Calculated properties

Crystal	Space group	System	Functional	Result
PdTeO3	P2_1/m	-	r2SCAN+rVV10	absorption edge at α = 10 μm⁻¹ 2.070 eV; 589 nm reflectivity 25.40 %; refractive index at 589 nm 2.929; k (589 nm) 0.517; refractive index at 193 nm 1.931; k (193 nm) 1.369
Co2Ru2GeSi	P4mm	-	DFT-PBEsol	formation enthalpy -0.01 eV per atom
Fe4IrCoSi2	P-4m2	-	DFT-PBEsol	crystallographic density Dx 9.790 g/cc; average nearest-neighbor distance ⟨dNN⟩ 2.418 Å; a-axis lattice constant 3.987 Å; cell parameter along the c axis 5.662 Å; average of the 8 shortest interatomic distances from the Co site 2.404 Å
Sn3NO4F3	R3	-	DFT-r2SCAN	conduction-band effective mass 1.95 m_e
Ti5MoFe6	Immm	+1.2% uniaxial strain along [100]	PBEsol+DMFT	largest lasting magnetic moment of any d shell in the paramagnetic regime 0.453 μB; largest instantaneous d-shell magnetic moment 1.773 μB; m*/m_band 1.517
Nb4Rh4As3P	Pm	-	DFT-HSE06	near-Fermi-level density of states (DOS, window half-width ≈ 0.4 eV) 0.427 states/eV per atom
Zr2CoSb	P2_1/m	-	DFT (LDA)	calculated VBM–CBM gap 0.00 eV
Pt3TeSSe4	P3m1	-	rev-vdW-DF2	formation enthalpy -0.37 eV per atom